Calculated properties

We ran B2GP-PLYP-D3(BJ)//ωB97X-D3(BJ) on the gas-phase dissociation TeH(NHtBu) → TeH + NHtBu (remark: not checked against measurements) and found that its bond dissociation energy at 0 K is 1.95 eV.
We ran B2GP-PLYP-D3(BJ)//ωB97X-D3(BJ) on Mo(CO)5·py(g) → Mo(CO)5(g) + py(g) (py: pyridine) (remark: not checked against measurements) and found that its bond dissociation energy at 0 K is 1.59 eV.